We ran r2SCAN meta-GGA on the Sn3GeO8 (010) surface (Immm) (film thickness 9.9 Å) and found that its ionization energy is 7.44 eV.